Computed values

At the optB88-vdW level, a neutral Ge-on-Pd antisite in Sr2Pd3Ge (R-3m) (24-atom cell, from the pure elements) (remark: doubtful: it includes the strain energy of another functional's geometry) shows an E_form of 0.70 eV.

At the MVS level, a neutral Li interstitial defect in Sc2Br2Cl (C2/m) (30-atom cell) (remark: doubtful) shows a net spin magnetisation per cell of 0.381 μ_B and a maximum local spin moment of 0.051 μ_B.

At the PET-OMat-S (machine-learned potential) level, a neutral Sn-on-Au antisite (site 5 of 5) in Au5GaSn4 (P1) (30-atom cell, from the pure elements) shows an E_form of 0.62 eV.

According to r2SCAN+SOC, the (100) BaMgAgGe2 surface (I-4m2) (4.5 Å film) (remark: doubtful: it includes the strain energy of another functional's geometry) has an E_surf of 0.83 J m⁻².

At the r2SCAN+rVV10 level, a neutral Mo-on-Cu antisite in Cu2MoTe4 (I-4) (35-atom cell, from the pure elements) shows an E_form of 1.14 eV.

According to r²SCAN, a neutral In-on-Sb antisite (site 3 of 3) in In3AlAsSb3 (P3m1) (32-atom cell, from the pure elements) has an E_form of 1.48 eV.

At the TM level, a Pd-for-Ni substitution in ZrNiAuAl (P-6m2) (1 in 8) (remark: doubtful: it includes the strain energy of another functional's geometry) shows an energy of substitution of -0.41 eV.

According to r2SCANh, a Sb-for-Al substitution in Mn2CoAl (F-43m) (1 in 8) has a computed energy of the lowest unoccupied state relative to the highest occupied state of 0.000 eV, a net spin magnetisation per cell of 66 μ_B and a maximum local spin moment of 3.758 μ_B.

According to HSE, a neutral N-on-S antisite in Li9NS3 (Pm-3m) (52-atom cell) has an average outward movement of the atoms coordinating the defect site of -0.096 Å and a maximum atomic displacement in the host lattice of 0.256 Å.

According to GGA-PBEsol, RhAuIn4 (P4/mmm) has a minimum optical phonon frequency ω_min at the Γ point (imaginary modes negative) of 72.20 cm⁻¹.

At the HSE level, the (11-20) SmTlSe2 surface (R-3m) (4.2 Å film) (remark: doubtful: it includes the strain energy of another functional's geometry) shows an E_surf of 0.20 J m⁻².

At the r²SCAN level, a Bi-for-As substitution (site 5 of 7) in InGa6As7 (Cm) (1 in 21) shows a lattice parameter a of 7.054 Å, a cell length b of 4.072 Å, a c of 23.44 Å, a mean dopant-site bond length (CN = 4) of 2.661 Å and a relative variation of the volume per atom of 1.696 %.